DFT results

Lu(SeO3)F (P21/m); DFT-HSE06; net magnetic moment μ 0.0 Bohr magnetons per atom
BaSn2O5 (Cmce); a search for surface states (r2SCAN) (remark: the crystal distorts in a learned potential); calculated extension of empty surface states into the gap from the conduction band edge 0.00 eV; calculated energy by which filled surface states extend into the bandgap 0.03 eV; calculated part of the energy gap Eg taken up by surface states 0.03 eV
La2PI2 (P-3m1); r2SCAN+rVV10; mean surface energy of the equilibrium morphology 0.25 J m⁻²; area fraction of the dominant facet family in the Wulff shape 69 %; equilibrium morphology flatness 5.02; degree of elongation of the equilibrium particle shape 1; sphericity of the Wulff shape 0.62; formation energy of a 5 nm nanoparticle -1.722 eV atom⁻¹
Ag2GaAlO4 (P2/m), (11-1) surface plane; DFT-r2SCAN; ionization potential 5.4 eV
CoAlSi (P21/m), (011) surface, no spin; DFT-r2SCAN; specific surface energy 1.7 J m⁻²
Mn3Ga4 (C2/m), (11-2) surface plane; DFT-r2SCAN (remark: on (11−2), O next to Mn, H to Ga and Mn); H2O dissociation barrier relative to the adsorbed molecule at the r2SCAN level 1.05 eV; Ea(H2O(g) dissociative adsorption, r2SCAN) 0.41 eV; r2SCAN transition-state energy for H2O dissociation 0.407 eV
Ti6GeN (R-3m); DFT-r2SCAN; net magnetic moment μ 0.0 Bohr magnetons per atom
orthorhombic TiNiSi (Pnma), (101) surface plane; BEEF-vdW, on RPBE's structures; H adsorption energy (BEEF-vdW) -0.77 eV; E_ads of OH (BEEF-vdW) -1.95 eV; BEEF-vdW adsorption energy of H relative to that of OH 1.18 eV